Computed values

trigonal HfZrTi4N6 [P3m1], neutral vacant N site (site 2 of 6), 48-atom host supercell
functional: SOGGA
density of states N(E) averaged over approximately E_F ± 0.4 eV: 0.404 states/eV per atom

trigonal PbClI [P3m1], nanosheet, 4 ML
functional: r2SCAN+rVV10
remark: doubtful
ionization potential: 6.49 eV

Sc2GaSn3, (001) surface slab, thickness ≈ 8 Å, indices referred to the ordered cell, Zn substituted for the outermost Sn
functional: r²SCAN
work function φ: 3.15 eV

tetragonal Fe2AlSi [P4/mmm], Co at the Fe position, site fraction 1/16
functional: GGA-PBEsol
substitutional energy: -0.40 eV

rhombohedral HfTi3CrC5 [R3m]
functional: r²SCAN
cell length a: 3.075 angstrom
unit cell dimension c: 37.37 angstrom

(100)-oriented monoclinic Mo5Ag surface [P2/m], d_slab = 10.7 Å
functional: HISS
remark: doubtful: it includes the strain energy of another functional's geometry
surface energy: 3.08 J m-2

rhombohedral Ca3LaY3Te8 [R-3m], neutral Te on the Ca site, 30-atom host supercell
functional: HSE12
remark: doubtful: the cell, or its vacuum, may be too small for this result
density of states N(E) averaged over approximately E_F ± 0.4 eV: 0.200 states/eV per atom

(010)-oriented monoclinic InGa2Al2P5 surface [Cm], d_slab = 5.9 Å
functional: HSE06
theoretical minimum direct band gap: 1.441 eV

monoclinic YC [C2/m], neutral interstitial H atom, 24-atom host supercell
functional: HSEsol
density of states N(E) averaged over approximately E_F ± 0.4 eV: 0.383 states/eV per atom

triclinic Bi3Sb3S2Te7 [P1], nanosheet, 1 ML
functional: r2SCAN+D3(BJ)
energy of cleavage: 0.30 J m-2

(11-20)-oriented rhombohedral BaMgAuAg surface [R3m], d_slab = 4.7 Å
functional: LDA
density of states N(E) averaged over approximately E_F ± 0.2 eV: 0.371 states/eV per atom

monoclinic CaHf11Al4N4 [Cm]
functional: TPSS
density of states N(E) averaged over approximately E_F ± 0.4 eV: 0.520 states/eV per atom

(100)-oriented tetragonal HfNb2Si2 surface [P4/mbm], d_slab = 6.8 Å
functional: LDA
density of states N(E) averaged over approximately E_F ± 0.2 eV: 1.078 states/eV per atom

tetragonal Y5PtTe4 [I4/mmm]
functional: r²SCAN
formation energy per atom: -1.50 eV per atom

ZrIrIn5 [P4/mmm]
functional: vdW-DF-cx
density of states N(E) averaged over approximately E_F ± 0.4 eV: 0.450 states/eV per atom

tetragonal Zr3SiO8 [I-42m], neutral vacant Zr site (4-fold site), supercell size: 24 atoms, reference: pure elements
functional: OFR2
remark: doubtful: it includes the strain energy of another functional's geometry
ΔE_f: 15.91 eV

stannite-type Cu2ZnGeTe4, Rh at the Ge position, site fraction 1/5
functional: HSE06
remark: doubtful: it includes the strain energy of another functional's geometry
substitutional energy: 1.20 eV

tetragonal PtPd6Au [P4/mmm]
functional: r²SCAN
cell length a: 3.940 angstrom
unit cell dimension c: 7.863 angstrom

orthorhombic PdAu5In2 [Pbam]
functional: HSE06
density of states N(E) averaged over approximately E_F ± 0.4 eV: 0.282 states/eV per atom

Y2ScGaN [P4/mmm], neutral Ga-on-Sc antisite, 30-atom cell, from the pure elements
functional: HSE06
remark: doubtful: it includes the strain energy of another functional's geometry
ΔE_f: 1.51 eV

Au2InSn [Pmmn], (100) surface, 6.4 Å film
functional: HSE06
remark: doubtful: it includes the strain energy of another functional's geometry
surface energy: 0.75 J m-2

AcAt3 [P63/m], (0001) surface, 9.8 Å film
functional: SCAN+rVV10
ionization potential: 5.90 eV

tetragonal Y2NiAl4Si2 [I4/mmm]
functional: r²SCAN
remark: doubtful
density of states N(E) averaged over approximately E_F ± 0.2 eV: 0.347 states/eV per atom

(001)-oriented orthorhombic ZrRh8Sb2 surface [Immm], d_slab = 18.2 Å
functional: HSE06
theoretical electronic band gap: 0.00 eV